Compound & Space group & Functional & Result \\
\hline
tetragonal YZn9Al2 & I4_1/amd, No. 141 & r2SCAN meta-GGA & states at the Fermi level per eV per atom of its element (Y 4d) 0.48; states at the Fermi level per eV per atom of its element (Zn 3d) 0.008; states at the Fermi level per eV per atom of its element (Al 3p) 0.21 \\
hexagonal MgGaAl & P-6m2, No. 187 & r2SCAN meta-GGA & states at the Fermi level per eV per atom of its element (Ga 4s) 0.087; states at the Fermi level per eV per atom of its element (Ga 4p) 0.32; states at the Fermi level per eV per atom of its element (Al 3p) 0.31 \\
Rb5Hg19 & I4/m & r2SCAN meta-GGA & states at the Fermi level per eV per atom of its element (Hg 5d) 0.003 \\
orthorhombic ordered Hf0.75Zr0.25 & Imm2, No. 44 & r2SCAN meta-GGA & states at the Fermi level per eV per atom of its element (Hf 5d) 0.55; states at the Fermi level per eV per atom of its element (Zr 4d) 0.63 \\
rhombohedral Pt2AgIn4 & R-3m, No. 166 & r2SCAN meta-GGA & states at the Fermi level per eV per atom of its element (Pt 5d) 0.21; states at the Fermi level per eV per atom of its element (Ag 4d) 0.046; states at the Fermi level per eV per atom of its element (In 5s) 0.085; states at the Fermi level per eV per atom of its element (In 5p) 0.41 \\
ThCr2Si2-type SrCo2Si2 & I4/mmm & r2SCAN meta-GGA & states at the Fermi level per eV per atom of its element (Sr 4d) 0.22; states at the Fermi level per eV per atom of its element (Co 3d) 0.39; states at the Fermi level per eV per atom of its element (Si 3p) 0.20 \\
tetragonal Rh4Pd2In2C & P4/mmm, No. 123 & r2SCAN meta-GGA & states at the Fermi level per eV per atom of its element (Rh 4d) 1.25; states at the Fermi level per eV per atom of its element (Pd 4d) 0.57; states at the Fermi level per eV per atom of its element (In 5s) 0.11; states at the Fermi level per eV per atom of its element (In 5p) 0.10; states at the Fermi level per eV per atom of its element (C 2p) 0.11 \\
rhombohedral Ca4ZrTa3N8 & R-3m, No. 166 & r2SCAN meta-GGA & states at the Fermi level per eV per atom of its element (Ca 3d) 0.17; states at the Fermi level per eV per atom of its element (Zr 4d) 0.41; states at the Fermi level per eV per atom of its element (Ta 5d) 0.70; states at the Fermi level per eV per atom of its element (N 2p) 0.11 \\
tetragonal TiAgAl2 & P4/mmm, No. 123 & r2SCAN meta-GGA & states at the Fermi level per eV per atom of its element (Ti 3d) 1.27; states at the Fermi level per eV per atom of its element (Ag 4d) 0.058; states at the Fermi level per eV per atom of its element (Al 3p) 0.31 \\
hexagonal YAgZn4 & P6/mmm, No. 191 & r2SCAN meta-GGA & states at the Fermi level per eV per atom of its element (Y 4d) 1.20; states at the Fermi level per eV per atom of its element (Ag 4d) 0.045; states at the Fermi level per eV per atom of its element (Zn 3d) 0.009 \\
cubic Ti3GaN & Pm-3m, No. 221 & r2SCAN meta-GGA & states at the Fermi level per eV per atom of its element (Ti 3d) 1.25; states at the Fermi level per eV per atom of its element (Ga 4s) 0.004; states at the Fermi level per eV per atom of its element (Ga 4p) 0.083; states at the Fermi level per eV per atom of its element (N 2p) 0.085 \\
LuNi & Pnma & r2SCAN meta-GGA & states at the Fermi level per eV per atom of its element (Lu 5d) 0.60; states at the Fermi level per eV per atom of its element (Lu 4f) 0.003; states at the Fermi level per eV per atom of its element (Ni 3d) 0.30 \\
GaAlSn & P21/m & r2SCAN meta-GGA & states at the Fermi level per eV per atom of its element (Ga 4s) 0.087; states at the Fermi level per eV per atom of its element (Ga 4p) 0.28; states at the Fermi level per eV per atom of its element (Al 3p) 0.25; states at the Fermi level per eV per atom of its element (Sn 5s) 0.066; states at the Fermi level per eV per atom of its element (Sn 5p) 0.40 \\
tetragonal La2Cu3AuAl4 & P-4m2, No. 115 & r2SCAN meta-GGA & states at the Fermi level per eV per atom of its element (La 5d) 1.32; states at the Fermi level per eV per atom of its element (La 4f) 0.081; states at the Fermi level per eV per atom of its element (Cu 3d) 0.14; states at the Fermi level per eV per atom of its element (Au 5d) 0.13; states at the Fermi level per eV per atom of its element (Al 3p) 0.58 \\
Fe4Rh & I4/mmm & r2SCAN meta-GGA & states at the Fermi level per eV per atom of its element (Fe 3d) 0.36; states at the Fermi level per eV per atom of its element (Rh 4d) 0.15 \\
CaTiPt2Ga2 & P-3m1 & r2SCAN meta-GGA & states at the Fermi level per eV per atom of its element (Ca 3d) 0.20; states at the Fermi level per eV per atom of its element (Ti 3d) 1.19; states at the Fermi level per eV per atom of its element (Pt 5d) 0.29; states at the Fermi level per eV per atom of its element (Ga 4s) 0.015; states at the Fermi level per eV per atom of its element (Ga 4p) 0.50 \\
hexagonal AgTa3S6 & P6_3/mcm, No. 193 & r2SCAN meta-GGA & states at the Fermi level per eV per atom of its element (Ag 4d) 0.15; states at the Fermi level per eV per atom of its element (Ta 5d) 1.10; states at the Fermi level per eV per atom of its element (S 3p) 0.14 \\
tetragonal ScTiCu4GaAl & P4/mmm, No. 123 & r2SCAN meta-GGA & states at the Fermi level per eV per atom of its element (Sc 3d) 0.44; states at the Fermi level per eV per atom of its element (Ti 3d) 0.65; states at the Fermi level per eV per atom of its element (Cu 3d) 0.063; states at the Fermi level per eV per atom of its element (Ga 4s) 0.013; states at the Fermi level per eV per atom of its element (Ga 4p) 0.16; states at the Fermi level per eV per atom of its element (Al 3p) 0.18 \\
Sc8CAs3Se3 & R-3m & r2SCAN meta-GGA & states at the Fermi level per eV per atom of its element (Sc 3d) 1.07; states at the Fermi level per eV per atom of its element (C 2p) 0.025; states at the Fermi level per eV per atom of its element (As 4s) 0.003; states at the Fermi level per eV per atom of its element (As 4p) 0.076; states at the Fermi level per eV per atom of its element (Se 4p) 0.069 \\
Ti6MoBi2 & P-62m & r2SCAN meta-GGA & states at the Fermi level per eV per atom of its element (Ti 3d) 0.94; states at the Fermi level per eV per atom of its element (Mo 4d) 0.37; states at the Fermi level per eV per atom of its element (Bi 6s) 0.004; states at the Fermi level per eV per atom of its element (Bi 6p) 0.086 \\
Y8Cu2S & C2/m & r2SCAN meta-GGA & states at the Fermi level per eV per atom of its element (Y 4d) 0.81; states at the Fermi level per eV per atom of its element (Cu 3d) 0.078; states at the Fermi level per eV per atom of its element (S 3p) 0.033 \\
orthorhombic RhZn6 & Cmmm, No. 65 & r2SCAN meta-GGA & states at the Fermi level per eV per atom of its element (Rh 4d) 0.53; states at the Fermi level per eV per atom of its element (Zn 3d) 0.008 \\
tetragonal LaNi2SnGe & P4/nmm, No. 129 & r2SCAN meta-GGA & states at the Fermi level per eV per atom of its element (La 5d) 0.71; states at the Fermi level per eV per atom of its element (La 4f) 0.085; states at the Fermi level per eV per atom of its element (Ni 3d) 0.65; states at the Fermi level per eV per atom of its element (Sn 5s) 0.028; states at the Fermi level per eV per atom of its element (Sn 5p) 0.26; states at the Fermi level per eV per atom of its element (Ge 4s) 0.027 \\
monoclinic BaAgCuCl5 & C2/c, No. 15 & r²SCAN+U+rVV10 & states at the Fermi level per eV per atom of its element (Ag 4d) 0.38; states at the Fermi level per eV per atom of its element (Ba 5d) 0.015; states at the Fermi level per eV per atom of its element (Cu 3d) 0.67; states at the Fermi level per eV per atom of its element (Cl 3p) 0.18 \\
monoclinic NbVWMo3 & P2_1/m, No. 11 & r2SCAN meta-GGA & states at the Fermi level per eV per atom of its element (Nb 4d) 0.41; states at the Fermi level per eV per atom of its element (V 3d) 0.66; states at the Fermi level per eV per atom of its element (W 5d) 0.30; states at the Fermi level per eV per atom of its element (Mo 4d) 0.36 \\
Ba2RhAg & P21/m & r2SCAN meta-GGA & states at the Fermi level per eV per atom of its element (Ba 5d) 0.16; states at the Fermi level per eV per atom of its element (Rh 4d) 0.18; states at the Fermi level per eV per atom of its element (Ag 4d) 0.013 \\
orthorhombic VW3Cr2B4 & Amm2, No. 38 & r2SCAN meta-GGA & states at the Fermi level per eV per atom of its element (V 3d) 0.77; states at the Fermi level per eV per atom of its element (W 5d) 0.45; states at the Fermi level per eV per atom of its element (Cr 3d) 0.95; states at the Fermi level per eV per atom of its element (B 2p) 0.067 \\
Fe(CO3)2 & P-3 & r²SCAN+U+rVV10 & states at the Fermi level per eV per atom of its element (Fe 3d) 0.11; states at the Fermi level per eV per atom of its element (C 2p) 0.002; states at the Fermi level per eV per atom of its element (O 2p) 0.26 \\
Ni2CuZn8 & C2/m & r2SCAN meta-GGA & states at the Fermi level per eV per atom of its element (Ni 3d) 0.52; states at the Fermi level per eV per atom of its element (Cu 3d) 0.067; states at the Fermi level per eV per atom of its element (Zn 3d) 0.007 \\
monoclinic BaBi2 & C2/m, No. 12 & r²SCAN+rVV10 & states at the Fermi level per eV per atom of its element (Ba 5d) 0.26; states at the Fermi level per eV per atom of its element (Bi 6s) 0.034; states at the Fermi level per eV per atom of its element (Bi 6p) 0.51 \\
hexagonal RhZnIn2 & P6_3/mmc, No. 194 & r2SCAN meta-GGA & states at the Fermi level per eV per atom of its element (Rh 4d) 0.29; states at the Fermi level per eV per atom of its element (Zn 3d) 0.008; states at the Fermi level per eV per atom of its element (In 5s) 0.031; states at the Fermi level per eV per atom of its element (In 5p) 0.18 \\
tetragonal La2Ni3AgGa4 & P-4m2, No. 115 & r2SCAN meta-GGA & states at the Fermi level per eV per atom of its element (La 5d) 0.90; states at the Fermi level per eV per atom of its element (La 4f) 0.088; states at the Fermi level per eV per atom of its element (Ni 3d) 0.64; states at the Fermi level per eV per atom of its element (Ag 4d) 0.097; states at the Fermi level per eV per atom of its element (Ga 4s) 0.048; states at the Fermi level per eV per atom of its element (Ga 4p) 0.65 \\